Q: What does optB88-vdW give for a free-standing 2D crystal of Hf2 Pt1 S3 Se3 [Cm] (number of layers: 1)?
A: The mh* (harmonic average over directions) is 0.274 m_e.

Q: What does HSE give for a (0001) film of HfPd3 (about 12 Å thick, with Pt for the outermost Pd)?
A: The average DOS within approximately ±0.2 eV of the Fermi level is 0.179 states/eV per atom.

Q: What does LDA give for Ga2 Mg1 Ru1 [P21/c] (remark: doubtful: it includes the strain energy of another functional's geometry)?
A: The E_f is -0.34 eV atom⁻¹.

Task: estimate the HSE result for Au3 Cu1 Ni2 Sn6(11-20) surface [P-31m] (10.7 Å thick).
Answer: calculated band gap 0.00 eV

Task: estimate the GGA-PBEsol result for As1 Au3 Mg4 [R-3m].
Answer: average DOS within approximately ±0.4 eV of the Fermi level 0.276 states/eV per atom

Q: What does r²SCAN give for Al4 La1 Nb2 [I4/mmm]?
A: The lattice parameter a is 7.049 Å, the c-axis lattice parameter is 5.468 Å, the calculated density is 5.289 g cm⁻³, the nearest-neighbor distance averaged over all atoms is 2.767 Å and the shortest interatomic distance d_min is 2.708 Å.

Q: What does PET-OMAD-S (machine-learned potential) give for Ca3PClI2 [P4/mmm]?
A: The shear modulus (VRH average) is 23.61 GPa, the VRH Young's modulus is 58.44 GPa, the elastic stiffness coefficient c11 is 89.38 GPa, the elastic stiffness coefficient c12 is 15.06 GPa, the elastic stiffness coefficient c13 is 11.43 GPa and the elastic stiffness coefficient c33 is 80.31 GPa.

Task: estimate the GGA-PBEsol result for Au_Ge (q = 0) (site 2 of 3) in Au1 Ca2 Ge4 Ir3 [P-4m2] (30-atom supercell, referenced to the pure elements).
Answer: E_form 1.43 eV